ScHfFe4 (F-43m, cubic) was studied in r2SCAN, where its ΔEf equals -0.22 eV/atom.

Ba6Ca2As2Te5 (R-3m, rhombohedral) was studied in r2SCAN+rVV10, where its ΔEf equals -1.88 eV/atom.

Be4TeSe3 (I-42m, tetragonal) was studied in r2SCAN+rVV10, where its ΔEf equals -0.80 eV/atom.

Mg4TiV3P16O48 (P-1, triclinic) was studied in r2SCAN+U, where its ΔEf equals -2.58 eV/atom.

Within r2SCAN, Ba3PtTe2 (Fddd) is found to have a ΔEf of -1.63 eV/atom.

Within r2SCAN+rVV10, CsSc12Si2Te12 (P2/m) is found to have a ΔEf of -1.31 eV/atom.

Within r2SCAN, Be4Sb2Te3 (P-4m2) is found to have a ΔEf of -0.27 eV/atom.

RbBa4O4 (P4/nmm, tetragonal) was studied in r2SCAN, where its ΔEf equals -2.38 eV/atom.

Within HSE06+D3, RhPdCu3Be5 (R3m, rhombohedral) is found to have a ΔEf of -0.35 eV/atom.

Within LDA, LaGaN (P4/nmm, tetragonal) is found to have a ΔEf of -1.10 eV/atom.

Within r2SCAN, LiSbO3 (R-3, rhombohedral) is found to have a ΔEf of -1.82 eV/atom.

Within r2SCAN, Y2ReO6 (P42/mnm, tetragonal) is found to have a ΔEf of -2.90 eV/atom.

Within r2SCAN, WMn4Ni8Cd8 (P4/m) is found to have a ΔEf of 0.05 eV/atom.

IrPt2Al2 (I4/mmm, tetragonal) was studied in r2SCAN, where its ΔEf equals -0.93 eV/atom.

Within r2SCAN, InGaO3 (R-3, rhombohedral) is found to have a ΔEf of -1.93 eV/atom.

Within r2SCAN, CsKGa2O(BO3)2 (P-31c, trigonal) is found to have a ΔEf of -2.31 eV/atom.

Within r2SCAN, Ga9Ge2SiBiAs5 (P3m1, trigonal) is found to have a ΔEf of -0.18 eV/atom.

W9Au6Si16 (I4/mmm, tetragonal) was studied in r2SCAN, where its ΔEf equals -0.18 eV/atom.

Within HSEsol, Be2GaGe2N5 (Cmc21) is found to have a ΔEf of -0.73 eV/atom.

MgFeIr2 (P4/mmm, tetragonal) was studied in r2SCAN, where its ΔEf equals -0.28 eV/atom.

Mg9W12(OH)2S24Cl16 (P3, trigonal) was studied in r2SCAN, where its ΔEf equals -1.44 eV/atom.

Li4Mg5Ta2O12 (C2) was studied in r2SCAN, where its ΔEf equals -2.86 eV/atom.

Within r2SCAN+rVV10, Sr3Yb2As3 (P63/mcm, hexagonal) is found to have a ΔEf of -1.25 eV/atom.

ScIn3S6 (R3, rhombohedral) was studied in r2SCAN, where its ΔEf equals -1.09 eV/atom.

Within r2SCAN, double perovskite Sr2FeMoO6 (I4/m, tetragonal) is found to have a ΔEf of -2.60 eV/atom.

Within HSE06, CaSnN2 (P63/mmc, hexagonal) is found to have a ΔEf of -0.37 eV/atom.

NaSr3SbO6 (C2, monoclinic) was studied in r2SCAN, where its ΔEf equals -2.33 eV/atom.

Within HSE06, TiTa2O7 (P-1) is found to have a ΔEf of -3.03 eV/atom.

Within r2SCAN+rVV10, double perovskite La2MgSnO6 is found to have a ΔEf of -3.16 eV/atom.

TlVSiO5 (P3121, trigonal) was studied in r2SCAN+rVV10, where its ΔEf equals -2.41 eV/atom.

Pd2AuIn (P4/mmm) was studied in r2SCAN, where its ΔEf equals -0.48 eV/atom.

Within r2SCAN, VCr4 (I4/m, tetragonal) is found to have a ΔEf of 0.02 eV/atom.